First-principles data

At the DFT-PBE level, a neutral germanium antisite on the tin site (Ge_Sn) in Pb₂SnCGe₂ (space group P3m1) (24 atoms per supercell) shows a mean outward relaxation of the nearest neighbours around the defect of -0.147 Å and a maximum change in position of a host atom of 0.147 Å.

According to DFT-PBEsol, a neutral manganese-site vacancy (V_Mn) in AlAuFeMn (space group F4̄3m) (32-atom supercell, referenced to the pure elements) has a ΔE_f of 0.88 eV.

At the DFT-PBEsol level, lead substituting for antimony (Pb_Sb) in FeSc₆Sb₂ (space group P6̄2m) (1 of 6 replaced) shows an electronic DOS in a window of about ±0.4 eV centered on the Fermi energy of 0.988 states/eV per atom.

According to DFT-PBEsol, the (112̄0) 2H-AlCuO₂ surface (4.3 Å slab) has a γ_surf of 1.58 J/m².

According to PW91, a nanosheet of TiZrTe₄ has an electronic DOS in a window of about ±0.4 eV centered on the Fermi energy of 0.427 states/eV per atom.

At the DFT-PBEsol level, AuScSi (space group P6̄2m) shows an E_f of -0.84 eV per atom.

According to PW91, a neutral cobalt antisite on the titanium site (Co_Ti) (site 1 of 2) in Ti₂NiCoO₆ (space group R3) (40 atoms per supercell) (remark: not the ground state) has a total spin magnetic moment of the cell of 21 μ_B and a largest local magnetic moment (spin contribution) of 2.607 μ_B.

According to DFT-PBEsol, the (100) TiZrO₄ surface (space group I4̄m2) (3.9 Å slab) has an electron affinity of 3.64 eV.

According to DFT-PBEsol, ZrHfC₂ (space group R3̄m) has a volume of 12.5 Å³ per atom.

According to DFT-PBE, a neutral lithium interstitial defect (Liᵢ) in SiGe (space group Imm2) (biaxially strained by -1.2% in the (110) plane, supercell of 32 atoms, silicon-rich) has a ΔE_f of 0.46 eV.

At the PET-OMat-S+D3(BJ) (machine-learned potential) level, bismuth substituting for silicon (Bi_Si) in TiSiO₄ (space group F4̄3m) (1 of 4 replaced) shows an energy of substitution of 6.57 eV.

According to DFT-PBEsol, the (010) Hf₂CN surface (space group Pmmn) (9.2 Å slab) has an electronic DOS in a window of about ±0.2 eV centered on the Fermi energy of 0.148 states/eV per atom.

At the PBE+D3(BJ) level, arsenic substituting for sulfur (As_S) (site 5 of 6) in ZrHf₃S₆Se₂ (space group Cm) (1 of 12 replaced) (remark: doubtful) shows a total spin magnetic moment of the cell of 0.444 μ_B and a largest local magnetic moment (spin contribution) of 0.107 μ_B.

At the DFT-PBEsol level, the (010) surface of MgSiP2 (space group Pna21) (12.1 Å film) shows an IP of 5.63 eV.

At the DFT-PBEsol level, the (110) MoCaBa₂O₆ surface (space group Fm3̄m) (8.9 Å slab) shows an average nearest-neighbor distance of 2.109 Å, a film thickness (nucleus to nucleus) of 8.424 Å and a separation of the closest pair of atoms of 1.776 Å.

At the DFT-PBE level, the (112̄0) Zn₃MgO₄ surface (space group P3m1) (6.6 Å slab) shows a γ_surf of 0.99 J/m².

According to rSCAN, a nanosheet of PbPTe₃ (space group R3̄) (1 layer thick) (remark: doubtful: it includes the strain energy of another functional's geometry) has an E_f of -0.12 eV per atom.

At the DFT-PBE level, the (001) MoW surface (space group Pmmm) (15.6 Å slab) shows a work function Φ of 4.63 eV.

According to RPBE, a neutral antimony-site vacancy (V_Sb) in GaIn₂As₂Sb (space group P3m1) (24 atoms per supercell) has an electronic DOS in a window of about ±0.4 eV centered on the Fermi energy of 0.159 states/eV per atom.

At the MACE-MPA-0+D3(BJ) (machine-learned potential) level, the (001) GeSiO₄ surface (space group P2₁/c) (9.4 Å slab) shows a γ_surf of 2.01 J/m².

At the DFT-PBE level, a neutral gallium-site vacancy (V_Ga) in 2H-GaCuO₂ (32 atoms per supercell) shows a theoretical max. energy gap near E_F of 1.045 eV and a theoretical energy separation between the highest filled and lowest empty states of 0.000 eV. When undoped GaCuO2 (phase not stated) is measured, the optical gap is 3.6 eV (direct absorption edge, at F and L points).

According to DFT-r2SCAN, the (100) Te surface (space group Cmmm) (11.3 Å slab) (remark: doubtful) has an electronic DOS in a window of about ±0.2 eV centered on the Fermi energy of 0.456 states/eV per atom.

At the rev-vdW-DF2 level, carbon substituting for nitrogen (C_N) (site 2 of 2) in BN (space group P6̄m2) (C doping level: 4.17%) shows a total spin magnetic moment of the cell of 0.999 μ_B and a largest local magnetic moment (spin contribution) of 0.279 μ_B.

At the PET-OMat-S (machine-learned potential) level, BiLaSr (space group I4/mmm) shows a Hill shear modulus of 19.77 GPa, a VRH-averaged elastic modulus E of 48.70 GPa, a single-crystal elastic constant C11 of 48.64 GPa, a single-crystal elastic constant C12 of 13.29 GPa, a single-crystal elastic constant C13 of 21.59 GPa and a single-crystal elastic constant C33 of 69.38 GPa.

According to DFT-PBEsol, the (112̄0) ZnCuSTe surface (space group R3m) (7.6 Å slab) has an electron affinity of 4.96 eV.

According to PBE+D3(BJ), a neutral selenium antisite on the tellurium site (Se_Te) in Ga₂In₂Se₃Te (space group P1) (+1% biaxial strain in the (100) plane of the ordered structure, 32-atom supercell, referenced to the pure elements) has a ΔE_f of -0.43 eV.

According to rev-vdW-DF2, a sheet of MoSSe (space group P3m1) (1 layer) (remark: doubtful) has an IP of 5.48 eV.

At the DFT-PBEsol level, the (10-10) surface of wurtzite GaP (space group P63mc) (6.6 Å film) shows an electron affinity of 3.89 eV. Experimentally, GaP (F-43m) has an electron affinity of 3.75 eV.

At the DFT (LDA) level, the (010) Pd₂SiGe surface (space group Pmc2₁) (12.3 Å slab) (remark: doubtful: it includes the strain energy of another functional's geometry) shows a γ_surf of 1.98 J/m².

At the DFT-r2SCAN level, indium substituting for aluminum (In_Al) (site 3 of 3) in Al₆TaTi (space group Cmmm) (1 of 24 replaced) shows an energy of substitution of 1.07 eV.

At the DFT-PBEsol level, a nanosheet of Sn₄S₄TeSe₃ (remark: doubtful) shows an electron affinity of 5.11 eV.

According to DFT-PBE, a (010)-cut slab of Si₂N₂O (~8 Å thick, outermost N replaced by Sb) has a theoretical energy gap of 1.40 eV.